As12Te88 glass
functional: r²SCAN+rVV10
remark: a learned potential made the glass
mass per unit volume: 5.657 g/cm³
Young's modulus (Y): 18.780 GPa
mean coordination: 2.323
mean nearest-neighbour bond distance: 2.791 Å
formation energy E_f: 0.127 eV atom⁻¹

amorphous Si63Y25Al12 oxynitride with 23% N
functional: r²SCAN+rVV10
remark: a learned potential made the glass
volumetric mass density: 3.46 g/cm³

Si0.9Ba0.1OxNy glass (N/(N+O) = 0.71)
functional: r²SCAN+rVV10
remark: a learned potential made the glass
mass per unit volume: 3.247 g/cm³
Young's modulus (Y): 159.517 GPa
average cation coordination: 4.371
mean nearest-neighbour bond distance: 1.929 Å
formation energy E_f: -1.591 eV atom⁻¹

amorphous Nb67Hf33 oxide
functional: r²SCAN+rVV10
remark: a learned potential made the glass
mass per unit volume: 5.830 g/cm³
Young's modulus (Y): 96.912 GPa
average cation coordination: 5.939
mean nearest-neighbour bond distance: 2.019 Å
formation energy E_f: -3.109 eV atom⁻¹

Si0.86Sc0.14O1.93 glass
functional: a learned potential
density (d): 2.325 g/cm³
atomic density: 66.895 atoms/nm³
mean coordination of the cations: 4.159

amorphous Si63Al37 oxynitride with 54% N
functional: r²SCAN+rVV10
remark: a learned potential made the glass
mass per unit volume: 2.925 g/cm³
Young's modulus (Y): 179.168 GPa
average cation coordination: 4.082
mean nearest-neighbour bond distance: 1.756 Å
formation energy E_f: -1.957 eV atom⁻¹

Al0.62La0.38O1.5 glass
functional: r²SCAN+rVV10
remark: a learned potential made the glass
volumetric mass density: 4.58 g/cm³

As23Ge21Sb26Te30 glass
functional: r²SCAN+rVV10
remark: a learned potential made the glass
mass per unit volume: 5.601 g/cm³
Young's modulus (Y): 29.240 GPa
mean coordination: 3.003
mean nearest-neighbour bond distance: 2.697 Å
formation energy E_f: 0.080 eV atom⁻¹

Bi0.35La0.05Te0.6O1.8 glass
functional: r²SCAN+rVV10
remark: a learned potential made the glass
mass per unit volume: 6.641 g/cm³
Young's modulus (Y): 43.330 GPa
average cation coordination: 4.725
mean nearest-neighbour bond distance: 2.161 Å
formation energy E_f: -1.324 eV atom⁻¹

As19S31Sb50 glass
functional: r²SCAN+rVV10
remark: a learned potential made the glass
mass per unit volume: 5.004 g/cm³
Young's modulus (Y): 27.806 GPa
mean coordination: 2.783
mean nearest-neighbour bond distance: 2.636 Å
formation energy E_f: -0.029 eV atom⁻¹

Hf0.76Al0.14Si0.05Zr0.05OxNy glass (N/(N+O) = 0.33)
functional: r²SCAN+rVV10
remark: a learned potential made the glass
volumetric mass density: 8.73 g/cm³

Ge36Se50Si14 glass
functional: r²SCAN+rVV10
remark: a learned potential made the glass
volumetric mass density: 4.29 g/cm³